{"formula": "interstitial H at the Σ7 (321)[-111] symmetric tilt grain boundary in CsCl-type RuAl", "case": "most stable interstitial site, one solute atom per 1.00 nm²", "xc": "r²SCAN", "remark": "not checked against measurements", "segregation energy from an interstitial site in bulk RuAl (negative if bound) [eV]": -0.45}
{"formula": "interstitial fluorine at the coincidence boundary between RuAl(110) and the Si-terminated (111) surface of 3C-SiC", "case": "most stable interstitial site, one solute atom per 1.64 nm², matched at 13:20 surface cells, rotated by 16.1°, SiC strained by 0.8% and -1.3%", "xc": "r²SCAN", "remark": "not checked against measurements; an idealized interface, with no sites tried inside the SiC; the host has moments that may be an artifact", "segregation energy from an interstitial site in bulk RuAl (negative if bound) [eV]": -3.12}
{"formula": "interstitial O at the metastable form of the coincidence interface of RuAl(110) with O-terminated α-quartz SiO2(0001)", "case": "most stable interstitial site, one solute atom per 1.26 nm², matched at 10:6 surface cells, rotated by 0°, SiO2 strained by 1.1% and -1%", "xc": "r²SCAN", "remark": "not checked against measurements; an idealized interface, with no sites tried inside the SiO2; the partner has distorted; the clean interface may be only metastable; may not be fully relaxed; the host has moments that may be an artifact; the interface was relaxed in a higher electronic state", "segregation energy from an interstitial site in bulk RuAl (negative if bound) [eV]": -2.76}
{"formula": "interstitial F at the coincidence interface of RuAl(110) with N-terminated TiN(111)", "case": "one solute atom per 1.64 nm², matched at 13:21 surface cells, rotated by 11.3°, TiN strained by 1.7% and -1.2%", "xc": "PBEsol", "remark": "not checked against measurements; an idealized interface, with no sites tried inside the TiN; a lower, rearranged form isn't counted", "segregation energy from an interstitial site in bulk RuAl (negative if bound) (most stable site) [eV]": -1.87}
{"formula": "interstitial B at the coincidence interface of RuAl(110) with Ta-terminated WC-type TaN(0001)", "case": "most stable interstitial site, one solute atom per 1.51 nm², matched at 6:10 surface cells, rotated by 24.7°, TaN strained by 1.6% and -0.5%", "xc": "r²SCAN", "remark": "not checked against measurements; an idealized interface, with no sites tried inside the TaN", "segregation energy from an interstitial site in bulk RuAl (negative if bound) [eV]": -0.79}
{"formula": "N interstitial at the coincidence-lattice interface between RuAl(110) and Ti(0001)", "case": "one solute atom per 1.26 nm², matched at 10:18 surface cells, rotated by 5.3°, Ti strained by -2.2% and -4.2%", "xc": "r²SCAN", "remark": "not checked against measurements; an idealized interface, with no sites tried inside the Ti", "segregation energy from an interstitial site in bulk RuAl (negative if bound) (most stable site) [eV]": -2.44}